Simulation summary

RPBE//r²SCAN+rVV10 gives the reaction O-H* + O-SiH(NMe2)2* → (O)2SiH(NMe2)* + HNMe2 (later ligand exchange; following O-H* + SiH(NMe2)3 → O-SiH(NMe2)2* + HNMe2; the grafted Si is bonded to one O of the surface) on hydroxylated m-HfO$_{2}$($\bar{1}$11) with 2.3 terminal and 2.3 bridging OH per nm² (A$_{cell}$ = 1.31 nm²) (remark: not checked against measurements; other bonds change too; the by-product is still bonded) a reaction energy (to the adsorbed products, before desorption) of 0.92 eV.
r²SCAN+rVV10 predicts that the band of the O-H stretch of weakly hydrogen-bonded OH bonded to Si (the higher in wavenumber of 2 such; one mode per cell) at the reacting site before the step O-HfI3* + NH3 → O-HfI2(NH2)* + HI (earlier: HfI4 binds at O-H and loses I as HI) on hydroxylated α-cristobalite SiO$_{2}$(101) (single silanols, 4.9 OH/nm²) (1.6 nm² per periodic cell) (remark: such values missed their lab check in r2SCAN+rVV10) has a harmonic wavenumber of 3782 cm-1 and a harmonic wavenumber with D in place of H of 2755 cm-1.
rev-vdW-DF2 gives interstitial N in the subsurface of Sc-terminated ScSi(010) (axes c < a < b, 1.7 N atoms/nm², most stable site within 2.15 Å below the surface) (remark: this method missed its lab check on pure metals; reference state: run without spin, though it may be magnetic) an energy relative to N on the surface of 0.38 eV.
RPBE on rescaled r²SCAN geometries predicts that a free-standing 0.75 nm diameter [100] nanowire of Os2Al3 (space group I4/mmm) (10 atoms per repeat, as Al6Os4, 300 K, current along the wire) (remark: not checked against measurements; functionals differ widely on its moments) has a ballistic conductance (Fermi level shifted by -0.2 eV) of 5.39 G₀, a ballistic conductance (Fermi level shifted by -0.1 eV) of 4.77 G₀, a ballistic conductance (Fermi level shifted by +0.1 eV) of 5.12 G₀ and a ballistic conductance (Fermi level shifted by +0.2 eV) of 5.00 G₀.
r²SCAN with half a core hole predicts that an O atom (neighbours Ga at 1.94 Å (which has 5 O), Ga at 2.06 Å (5 O), In at 2.23 Å (5 O), In at 2.37 Å (6 O)) in amorphous In-Ga-Zn oxide (In:Ga:Zn = 2:3:1) (defect-free, quenched sample 8, 1 eV broadening, energy scale calibrated to ZnO's measured peak) (remark: not checked against measurements; a learned potential made the glass) has a peak cross-section of the O K-edge absorption (1st of 3 peaks) of 1.52 Mb, a peak cross-section of the O K-edge absorption (2nd of 3 peaks) of 0.87 Mb and a peak cross-section of the O K-edge absorption (3rd of 3 peaks) of 0.83 Mb.
HSE06 on r²SCAN geometries predicts that an O atom (bonded to 3 Ga; 2.57 Å from the defect) at interstitial H (charge -1; as H on metal; nearest metals Ga at 1.6 Å, Ga at 2.0 Å, Ga at 2.5 Å, Ga at 3.1 Å and Zn at 3.4 Å) in gallium zinc oxide (amorphous, 2 Ga per 1 Zn) (remark: such values missed their lab check; a learned potential made the glass; usually not the lowest form at this charge) has a quadrupole coupling C_Q of ¹⁷O of 6.00 MHz.
PBEsol on HSE06 geometries gives potassium substituting for gallium (K$_{\mathrm{Ga}}$) in beta-gallium oxide (space group No. 12) (charge +2, spin 2, on the Ga site with 4 O at a mean 1.84 Å, about C1 symmetry, nucleus: O with 3 Ga at 1.86 to 2.01 Å, 5.29 Å from the atom with the most spin) (remark: a lower, rearranged state exists; the ground state is unsure) an isotropic ¹⁷O hyperfine coupling a of -7.73 MHz, an axial ¹⁷O hyperfine coupling b (A∥ = a + 2b) of -15.2 MHz, a quadrupole coupling eQVzz/h of ¹⁷O of 2.88 MHz and a net spin on the atom (in its Voronoi cell) of 0.383 electrons.
r²SCAN+rVV10 predicts that a shorted metal-ferroelectric-metal structure of Pca2_1 Hf$_{0.5}$Zr$_{0.5}$O$_{2}$(001) with Mo(110) as top and bottom electrodes (8 cation planes thick, ordered alloy, bcc Mo strained to fit the film, single domain, polarization counted from cubic fluorite, with In in place of all the outermost cations and 1/2 O removed for each outermost cation at its top interface, polarized toward the top interface, planes counted from the interface that the polarization points away from) (remark: not checked against measurements; an interface reacted) has a mean cation Bader charge in cation plane 7 of 2.66 e and a mean cation Bader charge in cation plane 8 of 1.09 e.
DFT-r2SCAN gives the 102 O atoms in non-crystalline In–Ga–Zn oxide with [In]:[Ga]:[Zn] = 3:2:1 (defect-free, melt-quenched sample 6) (remark: not checked against measurements; a learned potential made the glass) a standard deviation over atoms of the initial-state O 1s shift of 0.33 eV, a lowest initial-state O 1s binding-energy shift (relative to their mean) of -0.81 eV and a highest initial-state O 1s binding-energy shift (relative to their mean) of 0.77 eV.
DFT-HSE06 predicts that V_O + H near the interface of a-ZrO$_{2}$ on a-Al$_{2}$O$_{3}$ (within non-crystalline Al$_{2}$O$_{3}$, 0.1 Å from interface no. 1) (remark: one site in one model; the passivant doesn't stay bonded at the defect; this method missed its lab check) has an isotropic Zr-91 hyperfine coupling of the atom with the most spin (charge state +2) of 14.6 MHz.
DFT-r2SCAN gives vacancy-assisted gallium migration in HfN (hafnium nitride) (space group No. 225) (on the Hf sublattice, in a pair with one Hf vacancy) a Bader charge of Ga (in the lowest state) of 1.63 e, a magnetic moment of Ga (in the lowest state) of 0 μB, a relaxation volume (in the lowest state) of -5.3 Å³ and a shortest Ga-N distance (in the lowest state) of 2.04 Å.
r²SCAN + T-matrix gives substitutional iodine (I$_{\mathrm{Si}}$) in silicon-I (charge state +1) (remark: not checked against measurements; rough, as its electronic state depends on the k-points) a lowest resonant phonon-scattering frequency (sharp or broad, from the scattering phase shifts) of 2.1 THz.
DLPNO-CCSD(T)/CBS//B3LYP-D4 plus ωB97M-V/SMD solvation gives the silicon nitride wet-etch step in which aqueous H$_{3}$O⁺ breaks the Si-N bond of the model cluster Si(NH$_{2}$)$_{2}$(OH)-NHSiH$_{3}$ by acid hydrolysis (associative attack at 1 molar etchant, with 2 more water molecules included explicitly) (remark: this method missed its lab check; probably overstates the barrier, as another protonated group would leave first; ωB97M-V's Si-N barriers are far below those from measured etch rates) a Gibbs energy barrier at 25 °C (largest rise from the reactants or any minimum reached first) of 69.2 kJ/mol and a log10 of the Eyring rate per bond in s⁻¹ (25 °C, 1 mol/L of etchant) of 0.7.
optB88-vdW//rev-vdW-DF2 predicts that adsorbed Mo(OH)Cl$_{4}$ splitting into adsorbed MoCl$_{4}$ and OH on tetragonal MoSi$_{2}$(110) with Mo/Si termination (remark: this method puts whole depositions too far uphill) has a reaction energy (each species adsorbed separately) of -0.34 eV.
ωB97M-V//ωB97X-D3(BJ) predicts that the gas-phase ligand exchange Rh(Me-amd)(CO)2 + Zn(C2H5)2 → Rh(C2H5)(CO)2 + Zn(Me-amd)(C2H5) (Me-amd: N,N'-dimethylacetamidinate) (remark: not checked against measurements) has a reaction enthalpy at 298 K of 18.1 kJ/mol, a Gibbs energy of reaction at 100 °C and 1 bar of 17.8 kJ/mol, a Gibbs energy of reaction at 200 °C and 1 bar of 17.4 kJ/mol, a Gibbs energy of reaction at 300 °C and 1 bar of 17.0 kJ/mol and a Gibbs energy of reaction at 400 °C and 1 bar of 16.5 kJ/mol.
optB88-vdW//rev-vdW-DF2 predicts that a single I atom bound to the Si-terminated tetragonal WSi$_{2}$(112) slab already carrying 12.9 O adatoms per nm² (slab cell with a surface area of 1.24 nm²) (remark: the same calculation in rev-vdW-DF2 missed its lab check on clean surfaces; the surface itself rearranges; may include a further rebuilding of the surface) has an adsorption energy (negative if bound) of -2.29 eV and a change in adsorption energy from the clean surface (positive if weaker) of 0.47 eV.